Computed values

| Formula | Symmetry | System | Theory | Remark | Result |
|---|---|---|---|---|---|
| Ni2Pt | Immm | (031) surface, slab: large | DFT-r2SCAN | - | E_ads(O) from r2SCAN 0.04 eV |
| Mn₄GeP | Pnma | (114) surface | DFT-r2SCAN | - | E_ads(O) from r2SCAN -1.59 eV; E_ads(N) from r2SCAN -0.96 eV; nitrogen adsorption energy minus oxygen adsorption energy with the r2SCAN meta-GGA functional 0.63 eV |
| Au₇Pd₃ | C2/m | - | DFT-r2SCAN | - | E_ads(O) from r2SCAN 2.06 eV; energy of adsorption of OOH (r²SCAN meta-GGA) 3.99 eV; atomic oxygen adsorption energy minus OOH adsorption energy from the r²SCAN meta-GGA -1.93 eV |
| ditungsten trinitride (W₂N₃) | P6₃/mmc | (0001) surface, slab: large | DFT-r2SCAN | - | E_ads(O) from r2SCAN -1.29 eV |
| AgS₂ | Pnnm | (010) surface, slab: large | DFT-r2SCAN | - | E_ads(O) from r2SCAN 1.50 eV; energy of adsorption of OH (r²SCAN meta-GGA) 0.93 eV; atomic oxygen adsorption energy minus OH adsorption energy from the r²SCAN meta-GGA 0.57 eV |
| Pt₄Co₅ | Cmcm | (001) surface, slab: large | DFT-r2SCAN | - | E_ads(O) from r2SCAN 1.43 eV |
| Sn₂Ni₂Mn | P3̄m1 | (0001) surface | DFT-r2SCAN | - | E_ads(O) from r2SCAN 0.80 eV |
| PtCo₃ | Amm2 | (100) surface, slab: large | DFT-r2SCAN | - | E_ads(O) from r2SCAN 0.37 eV |
| TiPd3Cu2 | P-3m1 | (0001) surface, slab: large | DFT-r2SCAN | - | E_ads(O) from r2SCAN 0.20 eV; energy of adsorption of CO (r²SCAN meta-GGA) -1.27 eV; atomic oxygen adsorption energy minus CO adsorption energy from the r²SCAN meta-GGA 1.47 eV |
| Heusler FeCo₂Ge | Fm3̄m | (110) surface, slab: large | DFT-r2SCAN | - | E_ads(O) from r2SCAN -0.32 eV |
| La₂BC | C2/m | (100) surface | DFT-r2SCAN | - | E_ads(O) from r2SCAN -2.90 eV |
| PbCd₃Hf₄N₂ | P3̄m1 | (0001) surface, slab: large | DFT-r2SCAN | - | E_ads(O) from r2SCAN 0.59 eV |
| W₅Ti₂CsSi₁₄N₂₈ | Pm | (010) surface | DFT-r2SCAN | - | E_ads(O) from r2SCAN 3.27 eV |
| Ta₁₆CsC₈P₄S₈ | P6̄m2 | (0001) surface, slab: large | DFT-r2SCAN | - | E_ads(O) from r2SCAN 1.90 eV |
| MgMo2Si2 | P4/mbm | slab: large | DFT-r2SCAN | −2.00 eV on another face | E_ads(O) from r2SCAN -1.77 eV |
| Hg | P4/mmm | (001) surface, slab: large | DFT-r2SCAN | - | E_ads(O) from r2SCAN 2.38 eV |
| Fe7Al | I4/mmm | (001) surface | DFT-r2SCAN | - | E_ads(O) from r2SCAN -1.19 eV |
| beta1-Cu3Al | Fm-3m | (110) surface, slab: large | DFT-r2SCAN | - | E_ads(O) from r2SCAN -0.22 eV |
| NaCu3Ti4O12 | P-1 | (011) surface | DFT-r2SCAN | - | E_ads(O) from r2SCAN 2.60 eV; energy of adsorption of OOH (r²SCAN meta-GGA) 4.23 eV; atomic oxygen adsorption energy minus OOH adsorption energy from the r²SCAN meta-GGA -1.63 eV |
| η2-AlCu | - | - | DFT-r2SCAN | −1.47 eV and −2.00 eV on other faces | E_ads(O) from r2SCAN -1.88 eV |
| Pt₄IrCo₄ | Cmcm | (001) surface, slab: large | DFT-r2SCAN | - | E_ads(O) from r2SCAN 1.26 eV |
| PtNiCo | P2/m | (001) surface, slab: large | DFT-r2SCAN | - | E_ads(O) from r2SCAN 1.15 eV |
| Pd₂BiTe₂ | P6₃/mmc | (0001) surface | DFT-r2SCAN | - | E_ads(O) from r2SCAN 2.15 eV; energy of adsorption of OH (r²SCAN meta-GGA) 1.14 eV; atomic oxygen adsorption energy minus OH adsorption energy from the r²SCAN meta-GGA 1.01 eV |
| Cu8As15TeO48 | C2 | (001) surface, slab: large | DFT-r2SCAN | - | E_ads(O) from r2SCAN 3.61 eV |